formula  symmetry  case  method  remark  result
Ru(0001) covered by a quarter monolayer of hcp-hollow O in a (2×2) structure  -  band of the in-plane vibration of H bonded to three Ru (the lower in wavenumber of 2 such; one mode per cell) at the reacting site after the step MeOH → OMe* + H* (MeOH dissociates at a bond to H), 1.0 nm² surface cell  rev-vdW-DF2  not checked against measurements; the product may have lower forms  I$_{IR}$ per cell (E ⊥ surface) 0.0 km/mol
Si-H bond cleavage in SiH$_2$(GeH$_3$)-H (SiGe cluster model) by aqueous NH$_2$O⁻  -  explicit solvation by 3 further H2O, 1 mol dm⁻³ etchant, by an associative mechanism  ωB97M-V/C-PCM//B3LYP-D4  this method missed its lab check; the vibrations don't confirm a saddle  Gibbs free energy of the first transition state (Si-O bond formation) relative to the separated reactants at 25 °C 29.4 kJ/mol
monoclinic hafnium dioxide  -  $\mathrm{Ca_{Hf}}$–$\mathrm{N_{O}}$ center, charge +2, spin 1/2, on the O site with 3 Hf at a mean 2.08 Å, about C1 symmetry, nucleus: O with 3 Hf at 2.05 to 2.12 Å, 2.59 Å from the atom with the most spin  PBEsol on HSE06 geometries  -  Fermi contact hyperfine coupling a$_{iso}$ of ¹⁷O -3.85 MHz; axial component of the ¹⁷O hyperfine tensor, (A∥ − A$_{iso}$)/2 -4.66 MHz; ¹⁷O NQCC -0.78 MHz; site spin magnetisation (Voronoi-cell integration) 0.028 electrons
α-cristobalite SiO$_2$(101) slab bearing 4.9 single silanols (≡Si-OH) per square nanometer of surface  -  band of the rock of CH3 bonded to N (mixed with the antisymmetric N-C stretch of CH3 bonded to N; the 2nd highest in wavenumber of 3 such; one mode per cell) at the reacting site before the step O-Hf(C5H5)(NMe2)(OH)* + H2O → O-Hf(C5H5)(OH)2* + HNMe2 (earlier: HfCp(NMe2)3 binds at O-H and loses NMe2 as HNMe2, then H2O replaces the grafted group's NMe2 with OH, releasing HNMe2), 1.6 nm² surface cell  rev-vdW-DF2  such values missed their lab check in r2SCAN+rVV10  harmonic wavenumber 1126 cm^-1
adatom-bearing Fe(110)  -  reaction Fe* + 2 HCl(g) + N2H4(g) → FeCl2(N2H4)(g) + H2(g) at the added Fe atom (originally bonded to 4 Fe), 1.44 nm² supercell  rev-vdW-DF2//r²SCAN+rVV10  not checked against measurements  energy change of the overall reaction per etched atom -1.04 eV
the gas-phase ligand exchange Ti(CH3)Cl3 + AlH(CH3)2 → TiH(CH3)Cl2 + Al(CH3)2Cl  -  -  collision-limit rate theory on PBE0-D3(BJ)//ωB97X-D3(BJ)  not checked against measurements; no saddle was found, and the real rate may be far lower  log10 rate constant (upper bound, cm3 molecule-1 s-1, 100 °C, high-P limit) -11.5; log10 rate constant (upper bound, cm3 molecule-1 s-1, 200 °C, high-P limit) -10.9; log10 rate constant (upper bound, cm3 molecule-1 s-1, 300 °C, high-P limit) -10.5; log10 rate constant (upper bound, cm3 molecule-1 s-1, 400 °C, high-P limit) -10.2
amorphous oxide with a metal composition of In:Ga:Zn = 1:4:1  -  H on metal at an O vacancy holding one H (charge -1; with two electrons trapped on metals)  r2SCAN  such values missed their lab check, which had only other elements; a learned potential made the glass; some sites may ionize in a larger cell; some sites include a lasting rearrangement of the glass; most sites are probably less stable than at charge +1  mean abs(C_Q) of ²H over 5 sites coordinated by 1 Ga and 1 Zn 0.069 MHz
initially unpassivated silicon (111), 2×2 adatom model with rest atoms, after adsorbing 5.2 chlorine atoms per nm²  -  removal of one surface atom as SiCl4(g), 1.53 nm² supercell  rev-vdW-DF2//r²SCAN+rVV10  not checked against measurements; a rebuilt layer, which a real surface needn't reach; an upper bound  E$_{removal}$ (easiest site found, any ligands from the surface) 5.33 eV
zinc blende ZnS  -  $\mathrm{Ge_{Zn}}$ defect, defect charge of +2  r2SCAN  -  4-atom average of the S net atomic charge (Bader) at 2.3 Å from the defect center -0.85 e; 12-atom average of the Zn net atomic charge (Bader) at 3.9 Å from the defect center 0.95 e
β-Si3N4(0001) with 6.0 NH2 and 6.0 NH per nm²  -  F atom (bonded to Cl; accepting an H bond from N; one of 3 alike) of intact adsorbed ClF3, coverage 0.67 per nm²  HSE06 ΔSCF on r²SCAN+rVV10 geometries  not checked against measurements; at best metastable, as a reacted form is lower; less sure, as electrons probably drifted into a level that the hole pulls down  F 1s binding energy shift with respect to the mean F bonded to Cl in the free ClF$_3$ molecule (3 atoms) -5.21 eV
amorphous In-Ga-Zn oxide (In:Ga:Zn = 3:2:1)  -  O atom (neighbours Ga at 1.91 Å (which has 4 O), In at 2.05 Å (5 O), In at 2.14 Å (5 O); 2.52 Å from the defect) at an O vacancy holding one H (charge -1; as H on metal; the missing O was bonded to 2 In, 1 Ga and 1 Zn; nearest metals Ga at 1.9 Å, Zn at 2.1 Å, In at 2.2 Å, In at 2.4 Å and In at 3.6 Å)  HSE06 on r²SCAN geometries  such values missed their lab check; a learned potential made the glass; it may ionize in a larger cell; metals trap two of the electrons, and in HSE06 such forms are almost never as stable as charge +1  ¹⁷O quadrupole coupling constant (C_Q) 3.68 MHz; asymmetry parameter η of the electric field gradient tensor 0.48
3C-SiC  F-43m  Cr on Si's site, 3C polytype, charge +1, spin 1/2, about D2d symmetry, nucleus: C with 1 Cr at 1.90 Å and 3 Si at 1.90 to 1.92 Å, 1.9 Å from the atom with the most spin, mean of 4 alike  r²SCAN on HSE06 geometries  in a test radical the isotropic part was over 25% off the all-electron value  isotropic ¹³C hyperfine coupling constant -25.0 MHz; b(¹³C) (where A∥ = a + 2b) 2.20 MHz
wurtzite gallium(III) nitride  P6$_3$mc, no. 186  $\mathrm{Li_{Ga}}$–$\mathrm{Sn_{Ga}}$ center, charge -1, Cs symmetry, local vibrational mode: the 8th highest of 9, in a phonon gap  r2SCAN  its lab check passed, but had no case like this  harmonic wavenumber 425 cm^-1; harmonic wavenumber ν̃ of the ⁶Li-labeled defect (⁶Li replacing ⁷Li) 433 cm^-1
amorphous oxide with a metal composition of In:Ga:Zn = 2:3:1  -  O atom (neighbours In at 2.08 Å (which has 4 O), In at 2.10 Å (6 O), In at 2.15 Å (5 O); 2.6 Å from the defect) at an O vacancy holding two H (charge 0; as two H on metals; the missing O was bonded to 2 In and 2 Ga; nearest metals Ga at 2.2 Å, In at 2.3 Å, In at 2.4 Å, Ga at 2.5 Å and In at 3.4 Å)  r2SCAN  such values missed their lab check; a learned potential made the glass  ¹⁷O quadrupole coupling constant (C_Q) 4.89 MHz; asymmetry parameter η of the electric field gradient tensor 0.21
RuAl (ruthenium aluminide)  Pm$\bar{3}$m, no. 221  randomly distributed substitutional Sn on Al sites, concentration 12% on the aluminum sublattice, 6.1 per 100 sites overall  PBEsol  -  shortest Sn–Sn distance 3.04 Å; minimum Sn–Al nearest-neighbor distance 2.98 Å; minimum Sn–Ru nearest-neighbor distance 2.60 Å; shortest Al–Al distance 2.90 Å; minimum Al–Ru nearest-neighbor distance 2.53 Å; shortest Ru–Ru distance 2.92 Å
initially bare ZrN(100) after substitution of 4.8 N per nm², each by 3 Cl  -  0.84 nm² supercell  r²SCAN+rVV10  a rebuilt layer, which a real surface needn't reach  work function 4.79 eV; modification-induced work function change, ΔΦ 2.51 eV
amorphous In-Ga-Zn oxide (In:Ga:Zn = 2:1:3)  -  O atom (bonded to 2 In and 2 Zn; 3.20 Å from the defect) at an O vacancy with one H 3.6 Å away (charge -1; as H on metal; the missing O was bonded to 1 In, 2 Ga and 1 Zn; the metals nearest to the vacant site are Ga at 1.3 Å, In at 1.7 Å, Zn at 2.7 Å, Ga at 3.1 Å and Zn at 3.3 Å)  r2SCAN  such values missed their lab check; a learned potential made the glass; metals trap two of the electrons, and in HSE06 such forms are almost never as stable as charge +1  ¹⁷O quadrupole coupling constant (C_Q) 2.96 MHz; asymmetry parameter η of the electric field gradient tensor 0.59
Al$_3$Cu$_2$  P$\bar{3}$m1, no. 164  free-standing [2$\bar{1}$$\bar{1}$0] nanowire (d = 1.06 nm), periodic Al$_{15}$Cu$_{10}$ cell of 25 atoms, competing spin-unpolarized solution  r2SCAN  not relaxed again in its lowest spin state; the magnetic state may be spurious  E − E$_{ref}$ per 25-atom cell (ref. = spin state with local moments up to 0.08 μB and a summed moment of 0.03 μB) 0.039 eV
hydroxylated w-ZnO(0001) with a bridging OH coverage of 5.6 nm⁻²  -  N atom (in C4H12GaN2; bonded to 2 C and Ga) of the adsorbed product of the step O-H* + Ga(NMe2)3 → O-Ga(NMe2)2* + HNMe2, coverage 0.92 × 10¹⁴ cm⁻²  r²SCAN ΔSCF on r²SCAN+rVV10 geometries  its lab check passed, but had no case like this; the slab has an unscreened polarization field; the slab's own field lowers the top's lines by roughly 0.2 eV against the substrate's; the product may have lower forms  N 1s binding energy (referenced to the vacuum level of the adsorbate-free surface, calibrated to one measured line) 400.72 eV
bare monoclinic ZrO2(-111)  -  Ta atom (in C12H29N3Ta; bonded to 3 N, and to O of the surface) of reacted Ta(NtBu)(NEt2)3 (split into C12H29N3Ta (on O and Zr) and C4H10N (on Zr)), coverage 0.56 per nm²  r²SCAN+rVV10  other products may be lower  smallest bond length d(Ta–N) 1.85 Å; longest Ta–N bond length 1.99 Å; Ta(adsorbate)-O(surface) bond distance 1.86 Å; height relative to the topmost heavy atom of the surface before adsorption 1.9 Å
bixbyite indium sesquioxide  Ia$\bar{3}$, no. 206  vanadium incorporated on the In sublattice, charge +1, spin 1/2, on the In site with 6 O at a mean 2.19 Å, about C2 symmetry, nucleus: In with 6 O at 2.11 to 2.26 Å, 3.83 Å from the atom with the most spin, mean of 2 alike  HSE06  -  C$_Q$(¹¹⁵In) -153 MHz; η$_Q$ 0.27; site spin magnetisation (Voronoi-cell integration) 0.001 electrons; s-projected spin magnetization within the atom's PAW sphere 0.001 electrons
a-InGaO (In:Ga = 2:1)  -  O atom (bonded to 2 In and 2 Ga; 3.43 Å from the defect) at an O vacancy (charge +2; the missing O was bonded to 2 In and 1 Ga; nearest metals In at 2.2 Å, In at 2.2 Å, Ga at 2.9 Å, In at 3.1 Å and Ga at 3.2 Å)  r2SCAN  not checked against measurements; a learned potential made the glass; without the cell's charged background, about 0.2 eV higher per unit of positive charge; with the core hole its sign may differ  initial-state O 1s binding energy relative to the average for oxygen in the defect-free film 0.08 eV; initial-state O 1s core-level binding energy shift relative to the same atom in the defect-free structure 0.03 eV
WO$_3$ cluster model WO$_2$(OH)-OWO$_2$OH in the intermediate state of its W–O bond-breaking reaction with F⁻ in water  -  6 further explicit waters, etchant at 1 mol/L, a path on which the metal first binds the new group; at this point: with the bond whole and a new group other than water on the metal  ωB97M-V/SMD//B3LYP-D4  -  Wiberg bond order (WBO) of the tungsten–oxygen bond to the leaving group 0.76; IAO partial charge of the central W 2.08 e; IAO charge on the leaving O -0.84 e; bond order (Wiberg) of the new W–F linkage 0.32
theta-aluminium oxide  -  $\mathrm{Hf_{Al}}$–$\mathrm{V_{Al}}$ center, charge 0, spin 1, on the Al site with 4 O at a mean 1.77 Å and the Al site with 4 O at a mean 1.77 Å, about Cs symmetry, nucleus: O with 3 Al at 1.76 to 1.88 Å, 2.67 Å from the atom with the most spin, mean of 2 alike  PBEsol on HSE06 geometries  the ground state is unsure  Fermi contact hyperfine coupling a$_{iso}$ of ¹⁷O -0.59 MHz; axial component of the ¹⁷O hyperfine tensor, (A∥ − A$_{iso}$)/2 -4.00 MHz; ¹⁷O NQCC 2.21 MHz; site spin magnetisation (Voronoi-cell integration) 0.048 electrons